Calculated properties

Q: What does r2SCAN+rVV10 give for HBr adsorbed on α-cristobalite SiO2(101) with 4.9 single silanols per nm² (coverage 0.61 per nm², intact)?
A: The shortest hydrogen bond (Br-H···O, from the adsorbate's H to the acceptor) is 1.55 Å and the largest change in Br-H bond length on adsorption is 0.080 Å.

Q: What does r2SCAN+rVV10 give for H2O adsorbed on bare β-Si3N4(0001) (coverage 0.67 per nm², intact) (remark: the search probably missed a loosely bound state; the surface is metastable, as it has a lower form; at best metastable, as a reacted form is lower in r2SCAN+rVV10)?
A: The shortest hydrogen bond (O-H···N, from the adsorbate's H to the acceptor) is 2.01 Å and the largest change in O-H bond length on adsorption is 0.011 Å.

Q: What does r2SCAN+rVV10 give for TiCp(NMe2)3 adsorbed on hydroxylated α-Al2O3(0001), with 15.3 bridging OH per nm² (coverage 0.73 per nm², intact)?
A: The shortest hydrogen bond (O-H···N, from the surface's H to the acceptor) is 2.36 Å, the largest change in Ti-C bond length on adsorption is -0.052 Å, the largest change in Ti-N bond length on adsorption is 0.021 Å and the largest change in C-N bond length on adsorption is 0.010 Å.

Task: estimate the r2SCAN+rVV10 result for MeOH adsorbed on Ge(100)-(2×1), with one OH and one H on each dimer, and every OH on the same side of the row (coverage 0.78 per nm², intact).
Answer: shortest hydrogen bond (O-H···O, from the surface's H to the acceptor) 1.72 Å, largest change in O-H bond length on adsorption 0.017 Å, largest change in C-H bond length on adsorption 0.003 Å and largest change in C-O bond length on adsorption 0.001 Å

Q: What does r2SCAN+rVV10 give for RuCpEt(CO)2 adsorbed on TiN(111), with a full layer of O in the places of the next N, and H on one O in three (coverage 1.08 per nm², intact) (remark: an idealized termination)?
A: The shortest hydrogen bond (O-H···O, from the surface's H to the acceptor) is 2.19 Å and the largest change in Ru-C bond length on adsorption is 0.019 Å.

Q: What does r2SCAN+rVV10 give for atomic Cl adsorbed on Si(111), with one OH on each top Si atom (coverage 0.87 per nm²) (remark: a self-trapped state could be lower; the gap nearly closes, so it's sensitive to the cell and method; an idealized termination)?
A: The shortest hydrogen bond (O-H···Cl, from the surface's H to the acceptor) is 1.94 Å.

Task: estimate the r2SCAN+rVV10 result for HF adsorbed on AlN(10-10), with one OH on each top Al and one H on each top N (coverage 1.08 per nm², intact) (remark: the surface is metastable, as it has a lower form).
Answer: shortest hydrogen bond (F-H···O, from the adsorbate's H to the acceptor) 1.37 Å and largest change in F-H bond length on adsorption 0.099 Å

Q: What does r2SCAN+rVV10 give for iPrOH adsorbed on 4H-SiC(0001), with one OH on each top Si atom (coverage 1.02 per nm², intact) (remark: an idealized termination)?
A: The shortest hydrogen bond (O-H···O, from the surface's H to the acceptor) is 1.60 Å, the largest change in C-O bond length on adsorption is 0.011 Å and the largest change in O-H bond length on adsorption is 0.011 Å.